Formula & Symmetry & Case & Functional & Remark & ΔEf relative to the most stable H site (Ru-rich limit set by E_f = 0 for a native defect) [eV] & ΔEf relative to the most stable H site (Al-rich limit set by E_f = 0 for a native defect) [eV] & Defect formation energy relative to the lowest-energy H site, with chemical potentials halfway between their extremes [eV] \\
\hline
RuAl & Pm-3m & H at a vacancy of Ru near Ru on Al's site & RPBE & not checked against measurements; it's magnetic in only some functionals & 1.32 & 2.36 & 1.84 \\